First-principles data

Crystal; Case; Functional; Remark; Energy change on moving the solute from a substitutional site in bulk TiSi2 to the most stable segregation site [eV]
Al replacing Si at the (101) twin boundary in C54-phase TiSi2; one solute atom per 0.80 nm², with a the shortest axis and c the longest; DFT-r2SCAN; not checked against measurements; -0.29